Computed values

| crystal | symmetry | case | theory | result | experiment |
|---|---|---|---|---|---|
| Ba5As3 (barium arsenide) | P63/mcm | - | r²SCAN | D_calc 5.01 g/cc; signed distance to the hull of all other phases (positive above) -1 meV per atom; energy of cohesion 3.61 eV/atom | - |
| BaPd5Si2 (barium palladium silicide) | Immm | - | r²SCAN | D_calc 8.34 g/cc; signed distance to the hull of all other phases (positive above) 4 meV per atom; energy of cohesion 4.68 eV/atom; density of states at the Fermi energy 0.42 per eV per atom | - |
| Sr2SiS4 | P21 | - | r2SCAN+rVV10 | D_calc 3.26 g/cc; signed distance to the hull of all other phases (positive above) -65 meV per atom; energy of cohesion 4.83 eV/atom | Sr2SiS4 (monoclinic, P21/m): density = 3.23 g/cm³ (X-ray density) |
| inverse perovskite TlCa3N | - | - | r2SCANh | D_calc 4.73 g/cc; signed distance to the hull of all other phases (positive above) 36 meV per atom | - |
| LuP3O9 | Cc | - | r²SCAN | D_calc 3.67 g/cc; signed distance to the hull of all other phases (positive above) 11 meV per atom; energy of cohesion 5.76 eV/atom | - |
| MgCd3Te4 (magnesium cadmium telluride) | P-4m2 | - | r2SCAN+rVV10 | D_calc 5.28 g/cc; signed distance to the hull of all other phases (positive above) 2 meV per atom; energy of cohesion 2.62 eV/atom | - |
| CaSe3 (calcium selenide) | P-421m | - | r²SCAN | D_calc 4.76 g/cc; signed distance to the hull of all other phases (positive above) 159 meV per atom; energy of cohesion 3.42 eV/atom | - |
| In3AgAs2S2 | P-4m2 | - | r2SCAN+rVV10 | D_calc 5.29 g/cc; signed distance to the hull of all other phases (positive above) 42 meV per atom; energy of cohesion 3.36 eV/atom | - |
| SnVO4 | P-1 | - | r2SCAN+U | D_calc 5.98 g/cc; signed distance to the hull of all other phases (positive above) 43 meV per atom | - |
| Hf6Fe16Si7 (hafnium iron silicide) | Cm | spin polarization neglected | r²SCAN | D_calc 9.91 g/cc; energy of cohesion 5.25 eV/atom; density of states at the Fermi energy 0.994 per eV per atom | - |
| h-BN | P63/mmc | - | r2SCAN+rVV10 | D_calc 2.34 g/cc; signed distance to the hull of all other phases (positive above) -1248 meV per atom; energy of cohesion 6.94 eV/atom | density = 2.25 g/cm³ (graphite-like, crystal specific gravity), cohesive energy = 6.6 eV per atom (hexagonal) |
| CaNi6Si4 | P-6m2 | - | r²SCAN | D_calc 6.11 g/cc; signed distance to the hull of all other phases (positive above) 3 meV per atom; energy of cohesion 5.01 eV/atom; density of states at the Fermi energy 0.45 per eV per atom | - |
| Ni2Ir intermetallic | Cmcm | - | r²SCAN | D_calc 14.39 g/cc; signed distance to the hull of all other phases (positive above) 46 meV per atom; energy of cohesion 5.42 eV/atom; density of states at the Fermi energy 1.27 per eV per atom | - |
| Ti2P5O16 | P2/c | - | r²SCAN | D_calc 2.55 g/cc; signed distance to the hull of all other phases (positive above) 12 meV per atom; energy of cohesion 5.71 eV/atom | - |
| V8GaC4 (vanadium gallium carbide) | C2/m | - | r²SCAN | D_calc 6.03 g/cc; signed distance to the hull of all other phases (positive above) 41 meV per atom; energy of cohesion 5.97 eV/atom; density of states at the Fermi energy 0.69 per eV per atom | - |
| Hf3ZnN (hafnium zinc nitride) | Cmcm | - | r²SCAN | D_calc 12.56 g/cc; signed distance to the hull of all other phases (positive above) -50 meV per atom; energy of cohesion 6.10 eV/atom; density of states at the Fermi energy 0.61 per eV per atom | - |
| Sc6CoTe2 (scandium cobalt telluride) | P-62m | - | r²SCAN | D_calc 4.96 g/cc; signed distance to the hull of all other phases (positive above) -8 meV per atom; energy of cohesion 4.41 eV/atom; density of states at the Fermi energy 0.68 per eV per atom | - |
| Ca3Pd2O7 (calcium palladium oxide) | Cmc21 | - | r²SCAN | D_calc 5.07 g/cc; signed distance to the hull of all other phases (positive above) 31 meV per atom; energy of cohesion 4.78 eV/atom | - |
| GaF3 (gallium fluoride) | C2/m | - | r²SCAN | D_calc 4.05 g/cc; energy of cohesion 4.19 eV/atom | GaF3 (R-3c): density = 4.47 g/cm³ (298 K), cohesive energy = 4.35 eV per atom (heats of formation) |
| In2Ag2GeSe6 | Cc | - | r2SCAN+rVV10 | D_calc 5.73 g/cc; signed distance to the hull of all other phases (positive above) 7 meV per atom; energy of cohesion 3.34 eV/atom | - |
| KLaW2O8 (potassium lanthanum tungsten oxide) | C2/m | - | r2SCAN+rVV10 | D_calc 6.57 g/cc; signed distance to the hull of all other phases (positive above) -27 meV per atom; energy of cohesion 6.53 eV/atom | - |
| NaLiZnP2O7 | P21/c | - | r²SCAN | D_calc 3.03 g/cc; signed distance to the hull of all other phases (positive above) -3 meV per atom; energy of cohesion 4.93 eV/atom | - |
| VCr2Si (vanadium chromium silicide) | P42/mmc | - | r²SCAN | D_calc 6.51 g/cc; signed distance to the hull of all other phases (positive above) 35 meV per atom; energy of cohesion 4.39 eV/atom; density of states at the Fermi energy 0.60 per eV per atom | - |
| La9Co2Sn3 intermetallic | P-3m1 | - | r²SCAN | D_calc 6.70 g/cc; signed distance to the hull of all other phases (positive above) 28 meV per atom; energy of cohesion 4.39 eV/atom; density of states at the Fermi energy 0.74 per eV per atom | - |